Fm-3m NbN(100)/Fm-3m GeTe(100) stack | r2SCAN+rVV10 with HSE06 band edges (remark: this method failed a lab check: a barrier's change between two metals on one substrate) | barrier height ΦBn: -0.03 eV | barrier height ΦBp: 0.31 eV
Zr impurity at the Ni site of the NiSi(010)/Si(001) heterointerface, incorporated dose: 1.69x10^14 at/cm2 | HSE (remark: another sort of site lies lower; a nearly equal site gives another shift; this method puts another site lower; a lone dopant may differ; an idealized interface; the same calculation in r2SCAN failed its lab check) | n-type SBH: 0.80 eV | ΦBp: 0.35 eV
RuAl(110) on CaO(110) (rock salt structure) | r2SCAN+rVV10 with HSE06 band edges | barrier height ΦBn: 1.86 eV
I4/mcm Fe2B(001)/R-3c RhF3(01-12) stack | r2SCAN+rVV10 with HSE06 band edges (remark: this method failed a lab check: a barrier's change between two metals on one substrate) | barrier height ΦBn: 1.49 eV | barrier height ΦBp: 1.71 eV
Sc3Si5 on SiGe(001) | r2SCAN with HSE06 band edges | barrier height ΦBn: 0.31 eV | barrier height ΦBp: 0.73 eV
TiAl2/Si(001) Schottky junction | r2SCAN with HSE06 band edges (remark: this method failed its lab check) | barrier height ΦBn: 0.23 eV | barrier height ΦBp: 0.89 eV
CoSi2/F-terminated diamond(001) Schottky junction | r2SCAN with HSE06 band edges (remark: this method failed its lab check) | barrier height ΦBn: 2.06 eV | barrier height ΦBp: 3.24 eV
I4/m Nb5Se4(100)/Pna2_1 BeSiN2(010) stack | r2SCAN+rVV10 with HSE06 band edges (remark: this method failed a lab check: a barrier's change between two metals on one substrate) | barrier height ΦBn: 3.51 eV | barrier height ΦBp: 2.99 eV